Computed values

Calculations on a (010) film of Ni-Cu-Al compound NiCu2Al2 (t_film ≈ 7 Å, surface ∥ parent {001}_tet) with GGA-PBEsol yield a theoretical band gap of 0.00 eV.
Calculations on the (100) surface of TaRuRhGa (I-4m2) (4.1 Å film) with HSE (remark: doubtful: it includes the strain energy of another functional's geometry) yield a surface energy of 2.50 J/m2.
Calculations on the point defect V_Ge^{0} (site 10 of 10) in Ge10Si5C (P1, No. 1) (calculated in a cell of 32 atoms) with LDA yield a density of states within about 0.4 eV of the Fermi level of 0.116 states/eV per atom.
With GGA-PBEsol, we obtain for Sr2GeS4 (Fddd) a formation energy of -1.42 eV/atom.
With GGA-PBEsol, we obtain for the (101) facet of Zr-Ni-Zn compound Zr5NiZn4 (P4/mmm, No. 123) (film 9.6 angstroms in thickness) a surface energy of 1.97 J/m2.
With r²SCAN, we obtain for the point defect Si_Ge in gadolinium nickel aluminum germanide GdNiAl4Ge2 (R-3m, No. 166) (1/8 substitution) a substitution energy of 0.27 eV.
With GGA-PBEsol, we obtain for the (100) facet of La-Zn-Al compound LaZn3Al (I4mm, No. 107) (film 6.5 angstroms in thickness) a work function of 3.65 eV.
With MACE-MPA-0 (machine-learned potential), we obtain for the lithium tantalum bismuth oxide Li12TaBi3O16 (R3m, No. 160) a transverse speed of sound in a polycrystal of 2.931 km/s and an elastic Debye temperature of 442.8 K.
With r²SCAN, we obtain for Ga5PAs4 (Imm2) a volume of 22.2 Å³/atom.
With r²SCAN, we obtain for a (110) film of Ta2W (about 9 Å thick ({611} on the underlying cubic axes)) a work function of 3.77 eV.
With HSE06+D3(BJ), we obtain for the point defect Ti_V in vanadium niobium molybdenum sulfide V2NbMoS8 (Imm2, No. 44) (1/4 substitution) (remark: doubtful: it includes the strain energy of another functional's geometry) a substitution energy of -0.88 eV.
With MACE-MPA-0 (machine-learned potential), we obtain for the point defect In_Zn (site 2 of 2) in cadmium mercury zinc selenide CdHgZn2Se4 (P1, No. 1) (1/8 substitution) a substitution energy of 0.51 eV.
With HISS, we obtain for the (010) facet of indium gallium aluminum phosphide InGaAlP3 (Cc, No. 9) (film 17.8 angstroms in thickness) (remark: doubtful: it includes the strain energy of another functional's geometry) a surface energy of 0.95 J/m2.
With GGA-PBEsol, we obtain for the point defect Hg_Ga in Li-Rh-Al-Ga compound Li8Rh4AlGa3 (P-43m, No. 215) (1/6 substitution) a density of states within about 0.4 eV of the Fermi level of 0.331 states/eV per atom.
Calculations on the (010) facet of potassium beryllium oxide K2BeO2 (P21/c, No. 14) (film 8.6 angstroms in thickness) with HSE yield an electron affinity of 1.21 eV.
With GGA-PBEsol, we obtain for the lead tin telluride PbSnTe2 (C2/m, No. 12) a volume of 32.3 Å³/atom.